We ran r2SCAN+rVV10 on Sn substituting for Ga in NbCr4Ga [F-43m] (1 in 4) and found that its mean density of states in a window of roughly ±0.4 eV centred on EF is 0.559 states/eV per atom.
When a neutral Hg vacancy (site 3 of 3) in Hg3Zn5S8 [Pm] (32-atom cell, from the pure elements) is calculated with HSE06 (remark: doubtful: it includes the strain energy of another functional's geometry), the energy of formation is 3.34 eV.
When monoclinic TiSn₇O₁₆ [C2] is calculated with rigid-ion Morse (force field), the ΔE_mix vs. Pbcn TiO₂ and Pbcn SnO₂ is 2.520 meV/atom.
We ran LDA on the (112̄0) facet of hexagonal TaFeB₄ [P6/mmm] (9.3 Å thin film) and found that its mean density of states in a window of roughly ±0.2 eV centred on EF is 0.547 states/eV per atom.
We ran HSE06 on the (101) surface of CaSc2Pt3 [P4/mmm] (12.4 Å film) and found that its E_vac − EF is 3.45 eV.
We ran r2SCAN-L on Vac_Ta× (site 1 of 4) in monoclinic Ta₄MoSe₁₀ [Cm] (supercell size: 45 atoms) and found that its mean density of states in a window of roughly ±0.4 eV centred on EF is 0.532 states/eV per atom.
When the (110) facet of orthorhombic Ag₂Cu₃Al₈ [Cmmm] (6.8 Å thin film) is calculated with r2SCAN+SOC, the E_vac − EF is 4.47 eV.
When the (100) facet of tetragonal Sr₂Cu₂ZnO₂S₂ [I4/mmm] (7.9 Å thin film) is calculated with r2SCAN+D3(BJ)-ATM, the γ_surf is 1.02 J/m2.
When the (110) facet of cubic TiVRhGa [F4̄3m] (8.6 Å thin film) is calculated with r2SCAN+D3(BJ)-ATM, the E_vac − EF is 4.43 eV.
When In_Ga (site 1 of 5) in trigonal Ga₅Al₃P₃As₅ [P3m1] (substituted fraction x = 1/15) is calculated with MACE-MPA-0 (machine-learned potential), the substitution energy is 0.35 eV.
We ran HSE06 on a (100)-oriented slab of ScAgGa (thickness ≈ 9 Å, indexed as {11-20} in the underlying hexagonal cell) and found that its E_vac − EF is 4.34 eV.
We ran PBEsol on BaMgBi2 [P4/nmm] (remark: without LO-TO splitting) and found that its maximum zone-center phonon frequency (no LO-TO splitting) is 251 1/cm.
We ran TM on Re_Al (site 3 of 3) in hexagonal WAl₅ [P6₃22] (substituted fraction x = 1/30) (remark: doubtful: it includes the strain energy of another functional's geometry) and found that its substitution energy is 0.78 eV.
We ran r2SCAN+SOC on the (100) facet of tetragonal BaCuSe₂ [P4/nmm] (9.1 Å thin film) (remark: doubtful) and found that its mean density of states in a window of roughly ±0.2 eV centred on EF is 0.456 states/eV per atom.
We ran LDA on trigonal Ta₂NbC₃ [P3̄m1] and found that its mean density of states in a window of roughly ±0.2 eV centred on EF is 0.328 states/eV per atom.
We ran r2SCAN+rVV10 on the (110) surface of B2CS [I-42d] (10.2 Å film) and found that its VBM depth below vacuum is 5.38 eV.
We ran SOGGA on Vac_P× (site 1 of 3) in orthorhombic In₆P₅As [Pmm2] (supercell size: 24 atoms) (remark: doubtful) and found that its total magnetic moment per cell is 0.210 Bohr magnetons and its maximum site-projected spin moment is 0.019 Bohr magnetons.
When Cd_In in cubic Ag₄InBi [F4̄3m] (substituted fraction x = 1/4) is calculated with r2SCAN, the lattice parameter a is 7.936 Å, the average distance from the dopant site to its 16 nearest neighbors is 3.319 Å and the ΔV_atom/V_atom is -0.731 %.
We ran PBEsol on a neutral Zn vacancy in Y4ZnSe3 [I4/mmm] (32-atom cell) and found that its mean density of states in a window of roughly ±0.4 eV centred on EF is 0.503 states/eV per atom.
When the (010) facet of orthorhombic Cr₅Al [Cmmm] (12.1 Å thin film) is calculated with BLYP (remark: doubtful), the E_vac − EF is 4.06 eV.
When rhombohedral MgScPd₄Ga₂ [R3̄m] is calculated with PBEsol, the C33 is 227.4 GPa, the C44 is 30.50 GPa, the ν (Hill average) is 0.384, the longitudinal sound velocity vl (polycrystalline) is 4.655 km s⁻¹, the polycrystalline shear wave velocity is 2.023 km s⁻¹ and the Debye temperature from elastic constants is 274.9 K.
When CsYbS2 [P63/mmc] is calculated with r2SCAN+D3(BJ)-ATM, the mean density of states in a window of roughly ±0.4 eV centred on EF is 2.602 states/eV per atom.
We ran r2SCAN on the (101̄0) facet of hexagonal YPd₂Si [P6₃/mmc] (7.3 Å thin film) and found that its mean nearest-neighbour (NN) spacing is 2.573 Å, its distance between the top and bottom atomic planes of the slab is 5.963 Å and its closest atom–atom distance is 2.468 Å.
We ran HSE06 on orthorhombic HfTi₂RuO₈ [Pmmm] (remark: not the ground state) and found that its mean density of states in a window of roughly ±0.4 eV centred on EF is 0.001 states/eV per atom and its maximum site-projected spin moment is 1.313 Bohr magnetons.